Computed values

78ZrO2-22HfO2 glass (mol%)
functional: r²SCAN
remark: a learned potential made the glass
static dielectric constant ε0: 25.1

amorphous Zr67Ti33 oxide
functional: r²SCAN
remark: a learned potential made the glass
static dielectric constant ε0: 25.4

Si38H35N27 glass (2.098 g/cm3)
functional: r²SCAN
remark: a learned potential made the glass
static dielectric constant ε0: 6.99

amorphous Hf50La39Si11 oxynitride with 13% N
functional: r²SCAN
remark: a learned potential made the glass
static dielectric constant ε0: 19.4

63.8SnO2–19In2O3–13.5SiO2–3.7Ga2O3 glass (mol%)
functional: r²SCAN
remark: a learned potential made the glass
static dielectric constant ε0: 12.9

amorphous Si53Y30La17 oxide
functional: r²SCAN
remark: a learned potential made the glass
static dielectric constant ε0: 11.4

22.2Nb2O5–4.4Ta2O5–73.4TeO2 glass (mol%)
functional: r²SCAN
remark: a learned potential made the glass
static dielectric constant ε0: 26.1

52.5B2O3–11.5Al2O3–21.3MgO–14.8SiO2 glass (mol%)
functional: r²SCAN
remark: a learned potential made the glass
static dielectric constant ε0: 4.71

Si0.63B0.24Y0.13O0.511N0.87 glass
functional: r²SCAN
remark: a learned potential made the glass
static dielectric constant ε0: 8.19

39.7La2O3–19Nb2O5–33.3ZrO2–7.9HfO2 glass (mol%)
functional: r²SCAN
remark: a learned potential made the glass
static dielectric constant ε0: 24.5

53.8Ta2O5–46.2SiO2 glass (mol%)
functional: r²SCAN
remark: a learned potential made the glass
static dielectric constant ε0: 13.2

23.8Al2O3–41.3SiO2–17.5La2O3–17.5Na2O glass (mol%)
functional: r²SCAN
remark: a learned potential made the glass
static dielectric constant ε0: 10.1

56.5HfO2–34.8BaO–8.7Al2O3 glass (mol%)
functional: r²SCAN
remark: a learned potential made the glass
static dielectric constant ε0: 13.9

80.2In2O3–19.8SnO2 glass (mol%)
functional: r²SCAN
remark: a learned potential made the glass
static dielectric constant ε0: 15.6

B0.53Al0.31Si0.16O0.926N0.436 glass
functional: r²SCAN
remark: a learned potential made the glass
static dielectric constant ε0: 5.80

41.2In2O3–52.9ZnO–5.9Ga2O3 glass (mol%)
functional: r²SCAN
remark: a learned potential made the glass
static dielectric constant ε0: 15.3

83.1SiO2–9.3Al2O3–7.7ZrO2 glass (mol%)
functional: r²SCAN
remark: a learned potential made the glass
static dielectric constant ε0: 4.63

Hf0.51Al0.49O1.411N0.23 glass
functional: r²SCAN
remark: a learned potential made the glass
static dielectric constant ε0: 14.7

amorphous Ga20Ge9Se40Te31
functional: r²SCAN
remark: a learned potential made the glass
static dielectric constant ε0: 17.4

38.5Al2O3–38.5TiO2–15.4Ta2O5–7.7HfO2 glass (mol%)
functional: r²SCAN
remark: a learned potential made the glass
static dielectric constant ε0: 15.1

60Ga2O3–40GeO2 glass (mol%)
functional: r²SCAN
remark: a learned potential made the glass
static dielectric constant ε0: 10.7

57.1SnO2–33GeO2–9.9In2O3 glass (mol%)
functional: r²SCAN
remark: a learned potential made the glass
static dielectric constant ε0: 13.7

57.5Ta2O5–42.5TiO2 glass (mol%)
functional: r²SCAN
remark: a learned potential made the glass
static dielectric constant ε0: 21.5

As41Te26Se20S13 glass
functional: r²SCAN
remark: a learned potential made the glass
static dielectric constant ε0: 15.6

amorphous In61Ga39 oxide
functional: r²SCAN
remark: a learned potential made the glass
static dielectric constant ε0: 15.8

51.2Ta2O5–42.5ZrO2–6.3La2O3 glass (mol%)
functional: r²SCAN
remark: a learned potential made the glass
static dielectric constant ε0: 21.9

amorphous Ta57Hf43 oxide
functional: r²SCAN
remark: a learned potential made the glass
static dielectric constant ε0: 17.1

47.1B2O3–52.9SiO2 glass (mol%)
functional: r²SCAN
remark: a learned potential made the glass
static dielectric constant ε0: 3.78

81.3HfO2–9.9La2O3–8.8SiO2 glass (mol%)
functional: r²SCAN
remark: a learned potential made the glass
static dielectric constant ε0: 19.1

90.7HfO2–9.3Al2O3 glass (mol%)
functional: r²SCAN
remark: a learned potential made the glass
static dielectric constant ε0: 17.4

65SnO2–22GeO2–13ZnO glass (mol%)
functional: r²SCAN
remark: a learned potential made the glass
static dielectric constant ε0: 13.0

Si0.65Ba0.35O0.582N0.712 glass
functional: r²SCAN
remark: a learned potential made the glass
static dielectric constant ε0: 11.7